{"compound": "non-crystalline HfO2 with 6.7 surface OH groups per square nanometer", "system": "reaction O-[C6H11]* + MoCl5 → O-MoCl4* + [C6H11]Cl at a full inhibitor layer of 3-hexyne (bound by hexyne + H* → C6H11*; 2.5 per nm²), less one molecule per cell,, A = 1.19 nm² per cell", "method": "r2SCAN+rVV10", "remark": "one patch of a glass that a learned potential made", "dTS(C–Cl), reacting atoms [Å]": 3.11, "dTS(Mo–O), reacting atoms [Å]": 1.85, "dTS(C–O), reacting atoms [Å]": 2.21, "dTS(Mo–Cl), reacting atoms [Å]": 2.34}
{"compound": "non-crystalline Al2O3 with 7.2 surface OH groups per square nanometer", "system": "reaction O-[C2H5]* + MoCl5 → O-MoCl4* + [C2H5]Cl at a full inhibitor layer of iodoethane (bound by EtI + H* → C2H5* + HI; 4.5 per nm²), less one molecule per cell,, A = 1.11 nm² per cell", "method": "r2SCAN+rVV10", "remark": "one patch of a glass that a learned potential made; the slab has a lower form", "dTS(C–Cl), reacting atoms [Å]": 3.01, "dTS(Mo–O), reacting atoms [Å]": 1.83, "dTS(C–O), reacting atoms [Å]": 2.52, "dTS(Mo–Cl), reacting atoms [Å]": 2.35}